the gas-phase silylation ZnCl2 + SiH2Cl2 → Zn(SiHCl2)Cl + HCl by ωB97M-V//ωB97X-D3(BJ) (remark: not checked against measurements) -> activation enthalpy at 298 K (from separated reactants, singlet path) 176.6 kJ/mol
elementary reaction Mo(acac)3(ads) + O(ads) → Mo(CH₃C(O)CC(CH₃)O)(acac)2(ads) + OH(ads) on the Mo(110) surface, acac: acetylacetonate by r²SCAN+rVV10//rev-vdW-DF2 (remark: the same calculation in rev-vdW-DF2 missed its lab check; the barrier may be too low, as DFT didn't follow the whole path) -> activation barrier from the separately adsorbed reactants 1.79 eV
magnesium oxide (No. 225), recoil event initiated on the magnesium sublattice, bonded to 6 O, 184-atom cell at 0 K, kicked about 3° off [100], 3° from pointing at a bonded neighbour, on a line that passes 0.1 Å from the O atom 2.1 Å ahead by r²SCAN molecular dynamics (remark: not checked against measurements) -> energy stored in the relaxed damage (after a recoil of 117 eV) 9.90 eV, energy stored in the relaxed damage (after a recoil of 128 eV) 10.06 eV
clean Si₀.₇₅Ge₀.₂₅(001)-(2×1) surface of a layer commensurate with the silicon lattice (−1.0% in-plane strain), reaction SiH4(g) → SiH3* + H* (dissociative adsorption) at the two atoms of one dimer (bare Si and bare Si), 2.36 nm² cell by rev-vdW-DF2//r²SCAN+rVV10 (remark: r2SCAN+rVV10 missed its lab check on barriers; one random arrangement of the alloy) -> activation barrier (from the adsorbed state) 0.41 eV, transition-state energy (relative to the separated reactants) 0.02 eV, reverse barrier 1.98 eV
the reaction CH3CH(CH)CH3* → CH3CH(C)CH3* + H* on Al-terminated γ-TiAl(110) by RPBE//rev-vdW-DF2 -> activation barrier from the adsorbed reactant 0.47 eV
amorphous Al2O3 with 7.2 OH per nm², carrying the product of O-H* + RuO4 → O-RuO3(OH)*, reaction RuO3(OH)* + H2 → (RuO3(OH)·H2)* (with its H-H bond parted), 1.11 nm² cell, gas at 10 Pa by transition-state theory on HSE06-D3(BJ)//r²SCAN+rVV10 (remark: not checked against measurements; its electronic state is in doubt; one patch of a glass that a learned potential made; the slab has a lower form) -> Arrhenius activation energy of the reaction from the adsorbed state (250 °C) 0.13 eV, log10 of the rate constant of the reaction from the adsorbed state in s⁻¹ (250 °C) 9.9
amorphous InGaZnO4 of low density (5.53 g/cm³), In atom (bonded to 5 O; 3.74 Å from the defect) at an O vacancy holding one H (charge +1; as H on metal; the missing O was bonded to 3 Ga and 1 Zn; nearest metals Ga at 2.1 Å, Zn at 2.2 Å, Ga at 2.4 Å, Ga at 2.5 Å and Ga at 3.1 Å) by LAK on r²SCAN geometries (remark: such values missed their lab check, which had only other elements; a learned potential made the glass; the structure isn't a minimum in HSE06) -> quadrupole coupling C_Q of ¹¹⁵In 238 MHz
La-doped tetragonal (P42/nmc) Hf₀.₅Zr₀.₅O₂ with La on 6.25% of cation sites and compensating vacancies on 1.56% of O sites, clamped to the polar phase's (001) plane at -1% biaxial strain, in its own lowest orientation, one quasi-random Hf15Zr15La2O63 cell by DFT-LDA (remark: not checked against measurements) -> calculated band gap (counting any defect levels) 3.94 eV